First-principles data

formula  symmetry  system  method  result
Hf2SnPtS8  C2/m  -  DFT-PBEsol  bulk modulus B<sub>0</sub> 41 GPa
L12 TiIr<sub>3</sub>  Pm-3m, #221  at 2 GPa  DFT-PBEsol  lowest ω<sub>opt</sub>(Γ) (< 0 if imaginary) 135.9 cm^-1